Calculated properties

r²SCAN with spin–orbit coupling gives electrons in Sr2B2O5 (P21/c) a Seebeck coefficient at 900 K (doping 1e+18 per cm³) of -550 μV/K, a Seebeck coefficient at 900 K (doping 1e+19 per cm³) of -353 μV/K and a Seebeck coefficient at 900 K (doping 1e+20 per cm³) of -168 μV/K. HSE06 with spin–orbit coupling gives hole-type charge carriers in monoclinic Bi2AsS2 (C2/m) a Seebeck coefficient at 900 K (doping 1e+18 per cm³) of -26 μV/K, a Seebeck coefficient at 900 K (doping 1e+19 per cm³) of 17 μV/K and a Seebeck coefficient at 900 K (doping 1e+20 per cm³) of 110 μV/K. r²SCAN with spin–orbit coupling predicts that electron carriers in triclinic La3BO3S3 (P-1) has a Seebeck coefficient at 900 K (doping 1e+18 per cm³) of -598 μV/K, a Seebeck coefficient at 900 K (doping 1e+19 per cm³) of -400 μV/K, a Seebeck coefficient at 900 K (doping 1e+20 per cm³) of -202 μV/K and a Seebeck coefficient at 900 K (doping 1e+21 per cm³) of -46 μV/K. r²SCAN with spin–orbit coupling predicts that hole-type charge carriers in wurtzite aluminium nitride (P6_3mc) has a Seebeck coefficient at 900 K (doping 1e+18 per cm³) of 745 μV/K, a Seebeck coefficient at 900 K (doping 1e+19 per cm³) of 547 μV/K, a Seebeck coefficient at 900 K (doping 1e+20 per cm³) of 353 μV/K and a Seebeck coefficient at 900 K (doping 1e+21 per cm³) of 194 μV/K. HSE06 with spin–orbit coupling predicts that hole-type charge carriers in orthorhombic SnCuAsS4 (Imma) has a Seebeck coefficient at 900 K (doping 1e+18 per cm³) of -58 μV/K, a Seebeck coefficient at 900 K (doping 1e+19 per cm³) of 432 μV/K, a Seebeck coefficient at 900 K (doping 1e+20 per cm³) of 346 μV/K and a Seebeck coefficient at 900 K (doping 1e+21 per cm³) of 157 μV/K. HSE06 with spin–orbit coupling gives holes in Ag2GaAlO4 (I-4) a Seebeck coefficient at 900 K (doping 1e+18 per cm³) of 861 μV/K, a Seebeck coefficient at 900 K (doping 1e+19 per cm³) of 663 μV/K, a Seebeck coefficient at 900 K (doping 1e+20 per cm³) of 464 μV/K and a Seebeck coefficient at 900 K (doping 1e+21 per cm³) of 266 μV/K. HSE06 with spin–orbit coupling predicts that electron carriers in tetragonal MgAg2GeS4 (I-4) has a Seebeck coefficient at 900 K (doping 1e+18 per cm³) of -456 μV/K, a Seebeck coefficient at 900 K (doping 1e+19 per cm³) of -263 μV/K and a Seebeck coefficient at 900 K (doping 1e+20 per cm³) of -109 μV/K. r²SCAN with spin–orbit coupling gives hole-type charge carriers in tetragonal Cu2Y2O2SeS (P4mm) a Seebeck coefficient at 900 K (doping 1e+18 per cm³) of 756 μV/K, a Seebeck coefficient at 900 K (doping 1e+19 per cm³) of 557 μV/K, a Seebeck coefficient at 900 K (doping 1e+20 per cm³) of 360 μV/K and a Seebeck coefficient at 900 K (doping 1e+21 per cm³) of 171 μV/K.